Computed values

C<sub>6</sub>H<sub>5</sub>F<sub>3</sub>N<sub>2</sub>OS in Pnma, no. 62 was studied in r2SCAN+rVV10, where its m*<sub>DOS</sub> (electrons) equals 18 mₑ, its effective density of states at the conduction band edge at 300 K equals 1.9e+21 cm^-3, its E<sub>CB2</sub> − E<sub>CB1</sub> equals 0.00 eV, its hole effective mass m<sub>p</sub>* equals 13 mₑ, its density of states effective mass of holes equals 14 mₑ and its effective DOS N<sub>v</sub> (T = 300 K) equals 1.3e+21 cm^-3.
Within r2SCAN+rVV10, C<sub>16</sub>H<sub>16</sub>N<sub>2</sub>O<sub>4</sub> in P-1, no. 2 is found to have a m*<sub>DOS</sub> (electrons) of 2.3 mₑ, an effective density of states at the conduction band edge at 300 K of 8.6e+19 cm^-3, an E<sub>CB2</sub> − E<sub>CB1</sub> of 0.02 eV, a hole effective mass m<sub>p</sub>* of 4.0 mₑ, a density of states effective mass of holes of 4.5 mₑ and an effective DOS N<sub>v</sub> (T = 300 K) of 2.4e+20 cm^-3.
Ba2ScGaO5 in Imma was studied in DFT (r2SCAN), where its m*<sub>DOS</sub> (electrons) equals 0.62 mₑ, its effective density of states at the conduction band edge at 300 K equals 1.2e+19 cm^-3, its E<sub>CB2</sub> − E<sub>CB1</sub> equals 0.76 eV, its hole effective mass m<sub>p</sub>* equals 1.2 mₑ, its density of states effective mass of holes equals 2.9 mₑ and its effective DOS N<sub>v</sub> (T = 300 K) equals 1.2e+20 cm^-3.
Within r2SCAN+U, iron cobaltite in Imma, no. 74 is found to have a m*<sub>DOS</sub> (electrons) of 4.3 mₑ, an effective density of states at the conduction band edge at 300 K of 2.3e+20 cm^-3, an E(next same-spin CB) − E(lowest CB) of 0.00 eV, an energy of the opposite-spin conduction band minimum above the CBM of 0.01 eV, a hole effective mass m<sub>p</sub>* of 1.8 mₑ and a density of states effective mass of holes of 1.4 mₑ.
C<sub>8</sub>H<sub>16</sub>Br<sub>2</sub>S<sub>2</sub>Se in C2/c, no. 15 was studied in r2SCAN+rVV10, where its m*<sub>DOS</sub> (electrons) equals 2.1 mₑ, its effective density of states at the conduction band edge at 300 K equals 7.5e+19 cm^-3, its E<sub>CB2</sub> − E<sub>CB1</sub> equals 0.24 eV, its hole effective mass m<sub>p</sub>* equals 10 mₑ, its density of states effective mass of holes equals 10 mₑ and its effective DOS N<sub>v</sub> (T = 300 K) equals 8.3e+20 cm^-3.
Within DFT (r2SCAN), wollastonite (calcium metasilicate) in P-1, no. 2 is found to have a m*<sub>DOS</sub> (electrons) of 0.50 mₑ, an effective density of states at the conduction band edge at 300 K of 8.9e+18 cm^-3, an E<sub>CB2</sub> − E<sub>CB1</sub> of 1.47 eV, a hole effective mass m<sub>p</sub>* of 11 mₑ, a density of states effective mass of holes of 9.3 mₑ and an effective DOS N<sub>v</sub> (T = 300 K) of 7.1e+20 cm^-3.
BiLaCa<sub>2</sub>O<sub>6</sub> in R-3, no. 148 was studied in DFT (r2SCAN), where its m*<sub>DOS</sub> (electrons) equals 2.3 mₑ, its effective density of states at the conduction band edge at 300 K equals 8.8e+19 cm^-3, its E<sub>CB2</sub> − E<sub>CB1</sub> equals 2.41 eV, its hole effective mass m<sub>p</sub>* equals 4.5 mₑ, its density of states effective mass of holes equals 13 mₑ and its effective DOS N<sub>v</sub> (T = 300 K) equals 1.1e+21 cm^-3.
Within r2SCAN+U, MnGdCsO<sub>3</sub> in Cmcm, no. 63 is found to have a m*<sub>DOS</sub> (electrons) of 0.53 mₑ, an effective density of states at the conduction band edge at 300 K of 9.6e+18 cm^-3, an E(next same-spin CB) − E(lowest CB) of 0.13 eV, a hole effective mass m<sub>p</sub>* of 9.3 mₑ, a density of states effective mass of holes of 8.4 mₑ and an effective DOS N<sub>v</sub> (T = 300 K) of 6.1e+20 cm^-3.
Within DFT (r2SCAN), HoWO4Br in P-1 is found to have a m*<sub>DOS</sub> (electrons) of 1.6 mₑ, an effective density of states at the conduction band edge at 300 K of 5.3e+19 cm^-3, an E<sub>CB2</sub> − E<sub>CB1</sub> of 0.14 eV, a hole effective mass m<sub>p</sub>* of 1.2 mₑ, a density of states effective mass of holes of 5.8 mₑ and an effective DOS N<sub>v</sub> (T = 300 K) of 3.5e+20 cm^-3.
Within r2SCAN+rVV10, CuK<sub>3</sub>Cs<sub>2</sub>Sb<sub>2</sub> in R-3m, no. 166 is found to have a m*<sub>DOS</sub> (electrons) of 0.25 mₑ, an effective density of states at the conduction band edge at 300 K of 3.1e+18 cm^-3, an E<sub>CB2</sub> − E<sub>CB1</sub> of 0.49 eV, a hole effective mass m<sub>p</sub>* of 4.1 mₑ, a density of states effective mass of holes of 11 mₑ and an effective DOS N<sub>v</sub> (T = 300 K) of 8.9e+20 cm^-3.
Within DFT (r2SCAN), RbSbF6 in R-3 is found to have a m*<sub>DOS</sub> (electrons) of 0.84 mₑ, an effective density of states at the conduction band edge at 300 K of 1.9e+19 cm^-3, an E<sub>CB2</sub> − E<sub>CB1</sub> of 4.97 eV, a hole effective mass m<sub>p</sub>* of 27 mₑ, a density of states effective mass of holes of 39 mₑ and an effective DOS N<sub>v</sub> (T = 300 K) of 6.2e+21 cm^-3.
Within r2SCAN+rVV10, CaSrCs<sub>2</sub>Cl<sub>6</sub> in Fm-3m, no. 225 is found to have a m*<sub>DOS</sub> (electrons) of 0.41 mₑ, an effective density of states at the conduction band edge at 300 K of 6.5e+18 cm^-3, an E<sub>CB2</sub> − E<sub>CB1</sub> of 0.30 eV, a hole effective mass m<sub>p</sub>* of 2.6 mₑ, a density of states effective mass of holes of 9.5 mₑ and an effective DOS N<sub>v</sub> (T = 300 K) of 7.4e+20 cm^-3.
MgAc<sub>2</sub>GeO<sub>6</sub> in P4/mmm, no. 123 was studied in DFT (r2SCAN), where its m*<sub>DOS</sub> (electrons) equals 0.48 mₑ, its effective density of states at the conduction band edge at 300 K equals 8.4e+18 cm^-3, its E<sub>CB2</sub> − E<sub>CB1</sub> equals 0.10 eV, its hole effective mass m<sub>p</sub>* equals 1.1 mₑ, its density of states effective mass of holes equals 2.6 mₑ and its effective DOS N<sub>v</sub> (T = 300 K) equals 1.1e+20 cm^-3.
Within DFT (r2SCAN), AgYF<sub>4</sub> in Pnma, no. 62 is found to have a m*<sub>DOS</sub> (electrons) of 0.69 mₑ, an effective density of states at the conduction band edge at 300 K of 1.4e+19 cm^-3, an E<sub>CB2</sub> − E<sub>CB1</sub> of 0.18 eV, a hole effective mass m<sub>p</sub>* of 5.6 mₑ, a density of states effective mass of holes of 8.3 mₑ and an effective DOS N<sub>v</sub> (T = 300 K) of 6e+20 cm^-3.
C<sub>15</sub>H<sub>10</sub>Cl<sub>3</sub>NO<sub>2</sub> in P-1, no. 2 was studied in r2SCAN+rVV10, where its m*<sub>DOS</sub> (electrons) equals 8.5 mₑ, its effective density of states at the conduction band edge at 300 K equals 6.3e+20 cm^-3, its E<sub>CB2</sub> − E<sub>CB1</sub> equals 0.09 eV, its hole effective mass m<sub>p</sub>* equals 28 mₑ, its density of states effective mass of holes equals 12 mₑ and its effective DOS N<sub>v</sub> (T = 300 K) equals 1.1e+21 cm^-3.
GaNaSiO<sub>4</sub> in P6<sub>3</sub>, no. 173 was studied in DFT (r2SCAN), where its m*<sub>DOS</sub> (electrons) equals 0.46 mₑ, its effective density of states at the conduction band edge at 300 K equals 7.8e+18 cm^-3, its E<sub>CB2</sub> − E<sub>CB1</sub> equals 1.90 eV, its hole effective mass m<sub>p</sub>* equals 22 mₑ, its density of states effective mass of holes equals 16 mₑ and its effective DOS N<sub>v</sub> (T = 300 K) equals 1.6e+21 cm^-3.
Al<sub>2</sub>NiBr<sub>8</sub> in C2/c, no. 15 was studied in r2SCAN+U+rVV10, where its m*<sub>DOS</sub> (electrons) equals 16 mₑ, its effective density of states at the conduction band edge at 300 K equals 1.6e+21 cm^-3, its E(next same-spin CB) − E(lowest CB) equals 0.00 eV, its hole effective mass m<sub>p</sub>* equals 5.7 mₑ, its density of states effective mass of holes equals 5.8 mₑ and its effective DOS N<sub>v</sub> (T = 300 K) equals 3.5e+20 cm^-3.
Within r2SCAN+rVV10, Ra<sub>3</sub>PoSe<sub>2</sub> in P-3m1, no. 164 is found to have a m*<sub>DOS</sub> (electrons) of 1.0 mₑ, an effective density of states at the conduction band edge at 300 K of 2.6e+19 cm^-3, an E<sub>CB2</sub> − E<sub>CB1</sub> of 1.22 eV, a hole effective mass m<sub>p</sub>* of 1.4 mₑ, a density of states effective mass of holes of 2.3 mₑ and an effective DOS N<sub>v</sub> (T = 300 K) of 8.9e+19 cm^-3.
Within DFT (r2SCAN), NbPuSr<sub>2</sub>O<sub>6</sub> in C2/m, no. 12 is found to have a m*<sub>DOS</sub> (electrons) of 0.78 mₑ, an effective density of states at the conduction band edge at 300 K of 1.7e+19 cm^-3, an E(next same-spin CB) − E(lowest CB) of 0.23 eV, an energy of the opposite-spin conduction band minimum above the CBM of 0.33 eV, a hole effective mass m<sub>p</sub>* of 9.1 mₑ and a density of states effective mass of holes of 7.0 mₑ.
K3TlCr2O8 in P-3m1 was studied in DFT (r2SCAN), where its m*<sub>DOS</sub> (electrons) equals 5.9 mₑ, its effective density of states at the conduction band edge at 300 K equals 3.6e+20 cm^-3, its E<sub>CB2</sub> − E<sub>CB1</sub> equals 0.01 eV, its hole effective mass m<sub>p</sub>* equals 4.5 mₑ, its density of states effective mass of holes equals 7.3 mₑ and its effective DOS N<sub>v</sub> (T = 300 K) equals 4.9e+20 cm^-3.
CsAs4O6Br in P6/mmm was studied in r2SCAN+rVV10, where its m*<sub>DOS</sub> (electrons) equals 0.48 mₑ, its effective density of states at the conduction band edge at 300 K equals 8.3e+18 cm^-3, its E<sub>CB2</sub> − E<sub>CB1</sub> equals 0.10 eV, its hole effective mass m<sub>p</sub>* equals 1.2 mₑ, its density of states effective mass of holes equals 4.3 mₑ and its effective DOS N<sub>v</sub> (T = 300 K) equals 2.2e+20 cm^-3.
Within DFT (r2SCAN), BaSn(OH)6 in P21/c is found to have a m*<sub>DOS</sub> (electrons) of 0.47 mₑ, an effective density of states at the conduction band edge at 300 K of 8e+18 cm^-3, an E<sub>CB2</sub> − E<sub>CB1</sub> of 1.48 eV, a hole effective mass m<sub>p</sub>* of 10 mₑ, a density of states effective mass of holes of 18 mₑ and an effective DOS N<sub>v</sub> (T = 300 K) of 1.8e+21 cm^-3.
Cs<sub>2</sub>NaN<sub>3</sub>H<sub>6</sub> in P4<sub>2</sub>/m, no. 84 was studied in DFT (r2SCAN), where its m*<sub>DOS</sub> (electrons) equals 0.48 mₑ, its effective density of states at the conduction band edge at 300 K equals 8.3e+18 cm^-3, its E<sub>CB2</sub> − E<sub>CB1</sub> equals 0.78 eV, its hole effective mass m<sub>p</sub>* equals 5.0 mₑ, its density of states effective mass of holes equals 8.2 mₑ and its effective DOS N<sub>v</sub> (T = 300 K) equals 5.8e+20 cm^-3.
KRbSb2Sn2 in P3m1 was studied in r2SCAN+rVV10, where its m*<sub>DOS</sub> (electrons) equals 0.27 mₑ, its effective density of states at the conduction band edge at 300 K equals 3.6e+18 cm^-3, its E<sub>CB2</sub> − E<sub>CB1</sub> equals 0.46 eV, its hole effective mass m<sub>p</sub>* equals 0.32 mₑ, its density of states effective mass of holes equals 0.86 mₑ and its effective DOS N<sub>v</sub> (T = 300 K) equals 2e+19 cm^-3.
CmIO<sub>5</sub> in C2/c, no. 15 was studied in DFT (r2SCAN), where its m*<sub>DOS</sub> (electrons) equals 0.54 mₑ, its effective density of states at the conduction band edge at 300 K equals 1e+19 cm^-3, its E(next same-spin CB) − E(lowest CB) equals 1.79 eV, its hole effective mass m<sub>p</sub>* equals 5.2 mₑ, its density of states effective mass of holes equals 8.2 mₑ and its effective DOS N<sub>v</sub> (T = 300 K) equals 5.9e+20 cm^-3.
Within DFT (r2SCAN), Pb<sub>2</sub>CsO<sub>4</sub> in R3m, no. 160 is found to have a m*<sub>DOS</sub> (electrons) of 1.7 mₑ, an effective density of states at the conduction band edge at 300 K of 5.5e+19 cm^-3, an E<sub>CB2</sub> − E<sub>CB1</sub> of 1.51 eV, a hole effective mass m<sub>p</sub>* of 10 mₑ, a density of states effective mass of holes of 16 mₑ and an effective DOS N<sub>v</sub> (T = 300 K) of 1.7e+21 cm^-3.
Within r2SCAN+rVV10, PtI3 in C2/c is found to have a m*<sub>DOS</sub> (electrons) of 0.41 mₑ, an effective density of states at the conduction band edge at 300 K of 6.5e+18 cm^-3, an E<sub>CB2</sub> − E<sub>CB1</sub> of 0.44 eV, a hole effective mass m<sub>p</sub>* of 2.4 mₑ, a density of states effective mass of holes of 3.6 mₑ and an effective DOS N<sub>v</sub> (T = 300 K) of 1.7e+20 cm^-3.
Na2HfSe3 in C2/m was studied in DFT (r2SCAN), where its m*<sub>DOS</sub> (electrons) equals 0.87 mₑ, its effective density of states at the conduction band edge at 300 K equals 2e+19 cm^-3, its E<sub>CB2</sub> − E<sub>CB1</sub> equals 0.18 eV, its hole effective mass m<sub>p</sub>* equals 0.74 mₑ, its density of states effective mass of holes equals 1.1 mₑ and its effective DOS N<sub>v</sub> (T = 300 K) equals 3e+19 cm^-3.
Within DFT (r2SCAN), Li4FeSbPo2O12 in P1 is found to have a m*<sub>DOS</sub> (electrons) of 0.72 mₑ, an effective density of states at the conduction band edge at 300 K of 1.5e+19 cm^-3, an E(next same-spin CB) − E(lowest CB) of 0.50 eV, a hole effective mass m<sub>p</sub>* of 7.3 mₑ, a density of states effective mass of holes of 10 mₑ and an effective DOS N<sub>v</sub> (T = 300 K) of 8.1e+20 cm^-3.
Within r2SCAN+rVV10, CrZnCs<sub>2</sub>S<sub>4</sub> in Fddd, no. 70 is found to have a m*<sub>DOS</sub> (electrons) of 7.6 mₑ, an effective density of states at the conduction band edge at 300 K of 5.3e+20 cm^-3, an E(next same-spin CB) − E(lowest CB) of 0.00 eV, a hole effective mass m<sub>p</sub>* of 18 mₑ, a density of states effective mass of holes of 9.9 mₑ and an effective DOS N<sub>v</sub> (T = 300 K) of 7.9e+20 cm^-3.
MgRa<sub>2</sub>PoO<sub>6</sub> in Fm-3m, no. 225 was studied in DFT (r2SCAN), where its m*<sub>DOS</sub> (electrons) equals 0.25 mₑ, its effective density of states at the conduction band edge at 300 K equals 3.1e+18 cm^-3, its hole effective mass m<sub>p</sub>* equals 2.3 mₑ, its density of states effective mass of holes equals 9.7 mₑ, its effective DOS N<sub>v</sub> (T = 300 K) equals 7.5e+20 cm^-3 and its energy spacing of the two uppermost valence bands equals 0.00 eV.
Within DFT (r2SCAN), enstatite (magnesium metasilicate) is found to have a m*<sub>DOS</sub> (electrons) of 0.44 mₑ, an effective density of states at the conduction band edge at 300 K of 7.4e+18 cm^-3, an E<sub>CB2</sub> − E<sub>CB1</sub> of 0.34 eV, a hole effective mass m<sub>p</sub>* of 6.6 mₑ, a density of states effective mass of holes of 8.9 mₑ and an effective DOS N<sub>v</sub> (T = 300 K) of 6.7e+20 cm^-3.